DFT results

We ran PET-OMat-S (machine-learned potential) on Al₄B₃Sb₇ (space group Imm2) and found that its elastic Debye temperature is 317.1 K. We ran r²SCAN on MgCa₂O₃ (space group Immm) and found that its elastic Debye temperature is 718.8 K. We ran r²SCAN on SnNiIr₂ (space group P4/mmm) and found that its elastic Debye temperature is 353.5 K. We ran PBEsol on ZnFeNb₂ (space group P4/mmm) and found that its elastic Debye temperature is 385.2 K. We ran HSE06 on NaHSe (space group P21/m) and found that its elastic Debye temperature is 195.0 K. When PdAu5Ag4 (space group Cmmm) is calculated with r²SCAN, the elastic Debye temperature is 176.9 K. When RbCuZnS2 (space group Cmme) is calculated with PBEsol, the elastic Debye temperature is 199.3 K. We ran r²SCAN on AgCdTi₄ (space group Pmmn) and found that its elastic Debye temperature is 328.1 K. When Be₄CdS₃Te₂ (space group Imm2) is calculated with PBEsol, the elastic Debye temperature is 370.4 K. We ran HSE06 on ZnPtY₂ (space group P4/mmm) (lattice parameters set to Y₂NiZn values) and found that its elastic Debye temperature is 280.6 K. When PtLaIn₂ (space group Cmcm) is calculated with PBEsol, the elastic Debye temperature is 210.3 K. We ran r²SCAN on CuPdHf (space group I4mm) and found that its elastic Debye temperature is 301.5 K. When In₃Ti₅ (space group Cmmm) (lattice parameters set to Ti₅Mg₃ values) is calculated with PBEsol, the elastic Debye temperature is 357.5 K. We ran PBEsol on CsBiS2 (space group R3m) and found that its elastic Debye temperature is 204.8 K. We ran GAM on IrKSe₂ (space group P-3m1) and found that its elastic Debye temperature is 244.7 K. When Ga₂Ag₃Ni₃ (space group Pmmm) is calculated with r²SCAN, the elastic Debye temperature is 315.8 K. When ZnTe (space group R3m) is calculated with optB88-vdW, the elastic Debye temperature is 214.8 K. When ZnTe (phase not stated) is measured, the Debye temperature is 220 K (calorimetric, T to 0 limit, from fit to heat capacity data). When C₆H₂₈N₆S₆Si₂ (space group P-1) is calculated with PBEsol, the elastic Debye temperature is 341.6 K. We ran vdW-DF2 on Au₂Cs₃I (space group P4/mmm) and found that its elastic Debye temperature is 103.6 K. We ran PET-OMat-S (machine-learned potential) on Ga5AlSb4As2 (space group Cm) and found that its elastic Debye temperature is 269.4 K. When Na₂K₂PoSe (space group P4/nmm) is calculated with LDA, the elastic Debye temperature is 186.0 K. When Sn₇Si₂C₃ (space group Cm) is calculated with MACE-MPA-0 (machine-learned potential), the elastic Debye temperature is 255.8 K. When Zr₂B₃ (space group Cmcm) is calculated with r²SCAN, the elastic Debye temperature is 797.5 K. We ran MACE-MPA-0 (machine-learned potential) on In₄AuAg (space group Ama2) and found that its elastic Debye temperature is 106.0 K. We ran SG4 on Ac₂NOCl (space group P3m1) and found that its elastic Debye temperature is 227.0 K. We ran PBEsol on TaYN₂O (space group P2₁/c) and found that its elastic Debye temperature is 489.2 K. When CaSnS2 (space group P4/mmm) is calculated with PBEsol, the elastic Debye temperature is 334.8 K. When Sn5GeC4 (space group Cm) is calculated with MACE-MPA-0 (machine-learned potential), the elastic Debye temperature is 288.4 K. We ran r²SCAN on Ga₂CdZnBa (space group Imm2) (lattice parameters set to BaZnInGa₂ values) and found that its elastic Debye temperature is 248.7 K. When PbMgKCs (space group Amm2) is calculated with PET-OMAD-S (machine-learned potential), the elastic Debye temperature is 114.6 K. We ran PBEsol on NiCaSi₂ (space group R-3m) and found that its elastic Debye temperature is 479.9 K. When PbAu (space group P6₃/mmc) is calculated with optB88-vdW, the elastic Debye temperature is 120.7 K.